Relaxed structures from a DFT study of Al on Hf's site near the interface of monoclinic HfO2(001) on amorphous SiO2

They can include metastable forms and reference structures, such as a clean host or a free molecule. Learned potentials proposed many of the starting structures, and made any amorphous part.

A periodic cell (AlHf99O356Si78, charge -1), relaxed in HSE06:
534
Lattice="11.5873 11.5557 0 -11.3424 11.5557 0 0 0 26.6217" pbc="T T T"
O 0.485 4.013 0.018
O 0.914 6.594 0.024
O -0.997 1.791 0.096
O 7.938 8.825 0.115
O -3.541 8.876 0.133
O 3.414 11.203 0.079
O -8.027 11.321 0.081
O -0.846 13.37 0.103
O 0.652 15.613 0.054
O 2.993 20.185 0.082
O 1.298 18.274 0.202
O -5.199 15.711 0.272
O 6.263 15.69 0.306
O 2.937 8.227 0.372
O -1.844 5.287 0.528
O 0.689 9.205 0.49
O 2.911 13.774 0.529
O -8.58 13.857 0.485
O -1.71 16.839 0.529
O 0.704 20.849 0.512
Al 3.85 6.582 0.588
O -3.884 11.838 0.598
O 5.524 6.986 0.669
Hf -5.774 11.432 0.659
Hf 5.659 11.372 0.716
O 7.556 11.774 0.655
O -6.01 7.027 0.761
Hf 3.672 18.332 0.943
Hf -1.42 8.992 0.96
Hf -1.364 20.56 0.975
Hf 0.762 2.232 1.2
Hf -3.723 4.493 1.244
Hf 0.912 13.749 1.227
Hf -3.608 16.057 1.233
Hf -6.659 14.82 1.349
Hf -2.223 12.348 1.408
Hf 9.224 12.341 1.41
Hf 4.844 14.733 1.394
Hf -9.066 10.101 1.54
Hf 0.128 5.574 1.561
Hf 2.408 9.984 1.611
Hf 0.249 17.127 1.582
O 3.644 5.077 1.651
Hf -4.643 8.012 1.681
Hf 6.785 7.965 1.669
O 1.318 11.837 1.79
O -10.162 11.864 1.76
O 8.416 14.242 1.811
O -3.04 14.258 1.804
O 3.731 16.45 1.754
O 5.827 9.708 1.904
O -5.628 9.753 1.874
O -0.852 7.341 1.999
O -0.716 18.897 1.998
O -5.895 13.044 2.336
O -1.36 10.696 2.399
O 10.123 10.694 2.392
O 5.606 13.017 2.377
O 0.911 3.773 2.515
O -3.742 6.174 2.46
O 1.033 15.316 2.54
O -3.593 17.721 2.468
O -8.187 8.364 2.56
O -0.652 1.753 2.731
O -2.847 8.668 2.723
O 8.618 8.668 2.721
O -0.529 13.298 2.735
O 3.24 8.487 2.796
O -7.625 10.985 2.775
O 3.877 11.001 2.765
O -5.058 15.598 2.804
O 6.418 15.584 2.828
O 1.795 17.825 2.818
O 1.554 6.286 2.878
O -1.177 5.104 3.222
O 3.662 14.409 3.231
O -7.81 14.482 3.162
O -1.006 16.673 3.234
O 1.15 9.721 3.257
O -3.22 12.123 3.273
O 8.272 12.123 3.3
O 1.371 21.303 3.269
O -5.586 7.601 3.492
O 5.886 7.584 3.502
Hf 2.62 4.707 3.629
Hf 0.334 11.549 3.644
Hf -11.133 11.567 3.638
Hf -1.968 6.967 3.704
Hf -6.64 9.372 3.734
Hf -4.21 13.864 3.661
Hf 7.267 13.856 3.69
Hf 2.74 16.173 3.689
Hf -1.854 18.527 3.702
Hf 4.822 9.35 3.773
Hf 4.093 12.609 4.032
Hf -7.383 12.662 3.981
Hf -0.602 3.373 4.139
Hf -2.803 10.306 4.089
Hf 8.665 10.302 4.098
Hf 1.888 19.493 4.122
Hf -5.153 5.705 4.167
Hf 1.775 7.936 4.166
Hf -0.486 14.906 4.153
Hf -5.039 17.256 4.169
O -4.818 10.043 4.448
O 2.056 12.34 4.42
O -9.411 12.388 4.377
O -2.609 3.043 4.514
O 4.315 5.404 4.488
O 6.67 10.046 4.475
O -2.494 14.601 4.499
O 4.438 16.956 4.475
O -0.265 7.574 4.584
O -0.119 19.127 4.559
O 10.548 10.566 5.042
O -5.496 12.888 5.008
O 5.985 12.882 5.045
O 1.31 3.682 5.075
O -3.256 5.942 5.118
O -0.936 10.567 5.054
O 1.426 15.201 5.102
O -3.127 17.494 5.115
O -7.826 8.264 5.152
O -0.306 1.481 5.331
O 3.676 8.246 5.261
O -7.097 10.741 5.335
O -0.193 13.034 5.342
O 2.076 6.107 5.429
O -2.53 8.403 5.381
O 4.374 10.736 5.361
O -4.742 15.341 5.372
O 6.725 15.345 5.387
O 2.185 17.641 5.412
O -2.388 19.946 5.376
O 1.358 9.005 5.929
O -3.195 11.319 5.915
O 8.289 11.306 5.936
O -7.75 13.636 5.861
O 3.715 13.614 5.907
O 1.485 20.534 5.914
O -0.966 4.396 5.953
O -5.514 6.606 6.047
O -0.847 15.941 5.955
O 5.965 6.589 6.063
Hf 1.597 1.765 6.257
Hf -2.981 4.066 6.337
Hf -0.621 8.634 6.339
Hf -5.191 10.976 6.274
Hf 6.29 10.969 6.295
Hf 1.716 13.296 6.281
Hf -2.865 15.621 6.331
Hf -0.489 20.185 6.334
Hf 3.934 6.376 6.389
Hf 4.048 17.924 6.367
Hf -8.36 9.673 6.728
Hf -1.446 11.983 6.704
Hf 10.032 11.989 6.703
Hf -6.032 14.32 6.699
Hf 5.439 14.316 6.714
Hf 0.776 5.08 6.771
Hf -3.769 7.36 6.784
Hf 3.112 9.659 6.771
Hf 0.893 16.626 6.78
Hf -3.641 18.911 6.788
O -9.331 11.467 7.022
O -4.756 9.138 7.098
O 6.715 9.128 7.112
O 2.141 11.458 7.058
O -2.375 13.801 7.129
O 9.095 13.803 7.135
O 4.486 16.1 7.14
O 4.374 4.54 7.151
O -0.147 6.871 7.242
O -0.031 18.417 7.229
O -5.141 12.62 7.643
O -0.463 21.846 7.638
O 1.649 3.368 7.698
O -0.593 10.293 7.652
O 6.331 12.616 7.663
O 1.772 14.919 7.713
O -2.895 5.667 7.769
O -7.468 7.971 7.759
O 4.001 7.959 7.82
O -2.77 17.218 7.767
O 0.104 1.304 7.944
O -6.684 10.531 7.922
O 4.791 10.524 7.943
O 2.45 5.922 8.047
O -2.112 8.201 8.038
O 0.222 12.853 7.953
O -4.323 15.19 7.985
O 7.145 15.19 7.992
O 2.57 17.482 8.035
O -1.984 19.757 8.036
O 2.002 9.306 8.523
O -2.526 11.644 8.515
O 8.955 11.649 8.52
O -7.077 13.986 8.519
O 4.404 13.996 8.542
O 2.132 20.873 8.499
O -0.311 4.716 8.612
O -0.186 16.27 8.617
O -4.804 7.044 8.677
O 6.674 7.041 8.69
Hf -5.799 8.816 8.927
Hf 5.673 8.81 8.949
Hf -10.377 11.127 8.859
Hf 1.085 11.121 8.876
Hf -3.434 13.436 8.89
Hf 8.034 13.436 8.896
Hf 3.326 4.213 8.965
Hf 3.443 15.771 8.966
Hf -1.228 6.52 9.063
Hf -1.111 18.073 9.06
Hf -6.641 12.161 9.27
Hf 4.826 12.16 9.285
Hf 0.157 2.905 9.362
Hf -4.362 5.215 9.427
Hf -2.087 9.842 9.355
Hf 9.38 9.845 9.351
Hf 0.282 14.455 9.37
Hf -4.241 16.764 9.427
Hf 2.612 19.122 9.439
Hf 2.496 7.556 9.466
O -4.074 9.539 9.729
O 7.398 9.543 9.736
O -8.636 11.82 9.657
O 2.83 11.817 9.673
O -1.827 2.448 9.87
O 0.529 7.105 9.933
O -1.707 13.999 9.866
O -6.245 16.451 9.865
O 5.219 16.457 9.859
O 0.65 18.67 9.913
O -0.211 10.137 10.209
O -4.759 12.404 10.244
O -0.085 21.7 10.193
O 2.017 3.188 10.297
O 6.711 12.404 10.255
O 2.143 14.74 10.306
O -2.504 5.385 10.397
O -7.043 7.744 10.384
O 4.434 7.742 10.416
O -2.381 16.934 10.392
O 0.467 1.001 10.543
O -6.328 10.235 10.505
O 5.142 10.232 10.522
O -4.007 14.851 10.525
O 7.459 14.855 10.53
O 2.838 5.606 10.64
O 0.588 12.552 10.556
O 2.954 17.161 10.629
O -1.77 7.916 10.741
O -1.646 19.466 10.737
O 2.113 8.836 11.121
O -2.497 10.957 11.137
O 8.973 10.956 11.139
O -7.026 13.19 11.055
O 4.442 13.179 11.072
O 2.231 20.393 11.1
O -0.213 3.881 11.25
O -0.09 15.431 11.252
O -4.749 6.13 11.522
Hf -9.02 12.772 11.512
Hf 2.446 12.765 11.526
O -4.622 17.676 11.525
Hf -2.247 3.636 11.581
Hf 4.716 5.927 11.628
Hf -4.404 10.458 11.597
Hf 7.067 10.46 11.605
Hf -2.126 15.186 11.578
Hf 4.833 17.486 11.616
Hf 0.116 8.251 11.717
Hf 0.239 19.805 11.705
Hf -0.71 11.532 11.836
Hf 10.76 11.537 11.823
Hf -5.215 13.759 11.784
Hf 6.255 13.759 11.79
Hf -7.616 9.47 11.887
Hf 3.856 9.466 11.907
Hf 1.553 4.597 12.026
Hf 1.679 16.149 12.023
O -8.445 11.146 12.334
Hf -3.049 7.037 12.387
O -3.938 8.765 12.381
O 7.531 8.762 12.384
O 3.021 11.142 12.353
Hf -2.927 18.589 12.387
O -6.33 15.414 12.492
O 5.133 15.413 12.487
O 1.467 6.87 12.579
O 1.585 18.427 12.565
O -0.456 9.837 12.72
O -0.32 21.395 12.701
O 2.541 2.894 12.838
O -1.71 13.202 12.799
O 9.76 13.208 12.794
O 2.664 14.447 12.846
O -4.145 12.231 12.873
O 7.327 12.231 12.878
O -7.464 7.716 12.993
O 4.007 7.71 13.012
O -3.73 14.629 13.034
O 7.738 14.63 13.038
O -2.115 4.944 13.093
O -6.013 10.508 13.08
O 5.458 10.508 13.09
O -1.99 16.498 13.083
O -0.975 7.067 13.183
O -10.655 12.206 13.153
O 0.8 12.198 13.171
O -0.854 18.624 13.184
O 3.292 5.386 13.274
O 3.412 16.949 13.262
Si -7.348 14.665 13.537
Si 4.121 14.664 13.538
Si 2.721 6.876 13.593
O -6.565 13.157 13.589
O 4.901 13.157 13.603
Si -3.101 13.262 13.639
Si 8.373 13.263 13.639
O 0.6 16.334 13.65
Si 2.839 18.438 13.58
O 0.474 4.774 13.653
Si -0.876 5.577 13.942
Si -0.753 17.131 13.935
Si -6.315 11.612 14.224
Si 5.154 11.61 14.234
O 1.599 9.811 14.278
O 1.721 21.369 14.265
O -3.374 6.938 14.374
O -3.259 18.479 14.372
Si -10.65 11.27 14.459
Si 0.816 11.267 14.48
O 2.31 7.393 15.073
O -0.677 10.997 15.103
O 10.776 11.003 15.054
O -7.554 11.069 15.063
O 3.925 11.054 15.081
O -7.455 15.055 15.056
O 4.022 15.079 15.051
O 2.424 18.953 15.059
O -3.157 13.238 15.263
O 8.321 13.238 15.263
O -5.217 11.805 15.381
O 6.261 11.805 15.382
O -1.043 5.37 15.546
Si 1.619 8.784 15.542
O -0.934 16.911 15.535
Si 1.739 20.346 15.533
O -2.497 9.098 15.621
O 8.967 9.092 15.591
O -9.849 11.945 15.719
O 1.633 11.95 15.725
Si -3.228 7.643 15.795
Si -3.106 19.195 15.786
O 0.077 8.616 15.966
O 0.198 20.196 15.969
Si -0.984 21.319 16.02
Si -1.095 9.746 16.055
Si -4.46 12.936 16.231
Si 7.016 12.939 16.228
Si -8.573 11.12 16.294
Si 2.899 11.116 16.308
O -4.69 7.818 16.439
O 6.779 7.826 16.436
O -5.353 14.287 16.447
O 6.122 14.289 16.437
Si -6.748 15.129 16.491
Si 4.729 15.132 16.486
O -8.998 9.587 16.669
O 2.461 9.586 16.682
O 4.75 5.151 16.776
O 4.899 16.705 16.785
O -2.429 6.858 16.997
O -2.301 18.417 16.989
Si -1.197 5.824 17.087
Si -1.076 17.372 17.074
O 10.257 10.331 17.512
O -7.82 14.516 17.518
O 3.651 14.509 17.503
O 0.16 6.545 17.59
O -1.17 10.263 17.568
O -7.944 11.871 17.563
O 3.529 11.866 17.578
O 0.292 18.084 17.56
O -6.882 7.697 17.678
O 4.58 7.7 17.666
O -4.13 12.317 17.687
O 7.338 12.324 17.686
Si -5.369 8.294 17.805
Si 6.091 8.302 17.798
Si 4.2 6.142 17.938
O -5.113 9.877 17.88
O 6.334 9.887 17.872
Si 4.332 17.691 17.941
O 2.754 17.533 18.139
O -1.434 4.66 18.235
O 2.624 5.999 18.161
O -1.31 16.211 18.226
Si -8.269 13.237 18.376
Si 3.209 13.24 18.378
O 1.502 1.705 18.711
Si -4.413 11.071 18.714
Si 7.045 11.076 18.706
O 1.641 13.264 18.724
Si 1.2 6.368 18.804
Si 1.33 17.911 18.774
Si -1.373 10.573 19.124
Si 10.075 10.587 19.079
O 4.993 5.643 19.25
O -4.806 7.676 19.208
O 6.655 7.687 19.201
O 5.11 17.195 19.264
O -2.977 10.694 19.381
O 8.478 10.688 19.368
O -0.582 11.931 19.471
O 10.866 11.933 19.465
O 1.454 19.273 19.611
Si -0.751 4.374 19.712
O 1.316 7.722 19.656
O -7.36 13.266 19.691
O 4.127 13.289 19.688
Si -0.623 15.926 19.701
O 0.778 16.738 19.737
O 0.652 5.183 19.754
Si 0.393 1.465 19.869
O -5.507 11.372 19.86
O 5.964 11.384 19.86
Si 0.529 13.019 19.88
O -0.587 20.939 19.926
O -0.433 2.831 20.02
O -0.702 9.402 20.03
O -0.301 14.386 20.021
Si -5.323 6.414 20.074
Si 6.144 6.419 20.062
O -3.957 16.997 20.327
O -4.087 5.435 20.351
O -9.638 10.117 20.453
O 1.848 10.12 20.489
Si 0.858 20.465 20.494
Si 0.756 8.914 20.564
Si -6.514 12.324 20.681
Si 4.97 12.346 20.682
O -1.678 4.855 20.95
O -1.55 16.413 20.937
O -10.144 12.545 21.212
O 1.332 12.549 21.228
O -6.019 6.808 21.492
O 5.452 6.805 21.483
O -5.493 13.252 21.502
O 5.995 13.27 21.502
Si -3.141 5.006 21.588
Si -9.259 11.221 21.591
Si 2.235 11.236 21.613
O -7.653 11.527 21.551
O 3.835 11.555 21.555
Si -3.018 16.555 21.564
O -6.099 15.734 21.97
O 5.351 15.736 21.998
O 0.687 20.013 22.042
O 0.654 8.459 22.119
O -3.584 15.126 22.146
O 7.874 15.144 22.189
Si -5.086 14.536 22.368
Si 6.373 14.544 22.395
Si 5.016 5.674 22.557
Si 5.144 17.238 22.576
O -3.188 6.188 22.715
O -3.073 17.725 22.703
O 3.504 5.761 23.046
O -9.748 10.584 23.019
O 1.794 10.607 23.056
O 3.649 17.346 23.107
Si 0.866 20.865 23.404
Si 0.876 9.305 23.486
O -5.485 5.826 23.866
O -5.291 14.006 23.89
O 6.154 13.994 23.909
O -5.375 17.381 23.855
O -0.578 21.336 23.926
Si -4.092 6.594 24.02
O -0.569 9.76 24.024
Si -3.977 18.141 24.004
O 1.641 4.604 24.291
O 7.093 8.146 24.269
O -4.369 8.155 24.284
O -1.179 12.203 24.322
O 10.241 12.213 24.317
O -0.302 2.954 24.398
O -0.1 14.501 24.419
O 1.807 16.225 24.358
Si 3.146 5.113 24.498
O -3.11 10.344 24.484
O 8.267 10.374 24.488
O -7.823 12.948 24.569
O 3.647 12.911 24.612
Si 3.324 16.693 24.563
O 1.449 19.946 24.595
O -0.824 5.461 24.73
O 1.544 8.427 24.663
Si -1.59 10.708 24.813
Si 9.795 10.726 24.79
O -0.656 17.013 24.761
Si 4.904 13.935 24.914
Si -6.556 13.959 24.875
O -7.241 15.406 24.873
O 4.222 15.388 24.926
Si 0.274 4.328 25.042
Si 0.441 15.881 25.071
Si -0.402 1.585 25.196
Si -0.243 13.129 25.211
O -3.356 5.992 25.331
Si -4.169 9.416 25.301
Si 7.261 9.392 25.31
O -3.211 17.555 25.31
O 3.344 6.162 25.632
O -5.488 10.243 25.681
O 5.937 10.183 25.734
O -10.23 12.625 25.653
O 1.247 12.588 25.688
O 3.576 17.733 25.712
Si -1.802 6.198 25.779
Si -1.668 17.746 25.778
O -1.431 7.73 25.982
Si -8.596 12.642 25.966
Si 2.879 12.56 26.002
O -1.208 19.251 26.004
Si 1.49 8.032 26.242
Si 1.492 19.757 26.195
O -1.442 10.741 26.43
O 9.963 10.726 26.403
O 5.32 13.348 26.384
O -6.156 13.393 26.355
